DFT results

| Crystal | Case | Functional | Remark | F-N bond distance at the defect in the 72-site cell with one k-point [Å] | Total magnetic moment (spin contribution) [μB] |
|---|---|---|---|---|---|
| hexagonal GaN | zinc-fluorine pair (Zn_{Ga}–F_{i}), q = 0, point group C1 | r2SCAN meta-GGA | the structure may be metastable in r2SCAN | 1.526 | 0 |